DFT results

Task: estimate the GGA-PBE result for CsAlSeTe [Fmmm].
Answer: longest distance from Cs to its first shell of neighbours 3.902 Å